{"compound": "K4Li2Sc4S9", "space_group": "P3m1", "system": "ISPIN = 1", "method": "r²SCAN", "E_f [eV per atom]": -1.90}